DFT results

Q: What does r2SCAN meta-GGA give for NaCu6O8 (space group No. 225)?
A: The bulk modulus B0 is 139 GPa.

Q: What does r²SCAN+rVV10 give for CaCo2Si3 (space group I4/mmm)?
A: The net magnetic moment μ is 0.00 μB per atom.

Q: What does the study of a defect (r²SCAN, against HSE06's band edges, with one trapped carrier's self-interaction removed) give for Ag incorporated on the Mg sublattice in zinc-blende MgS?
A: The E_form (mid-gap Fermi level, growth conditions favoring the defect) is 0.51 eV.

Q: What does r2SCAN meta-GGA give for the (130) face of Ti3SnO (space group No. 63) (remark: on (130), with the saddle 0.41 eV below the gas)?
A: The DFT-r2SCAN reaction barrier for NH3 dissociation starting from the free molecule and clean surface is 0.00 eV.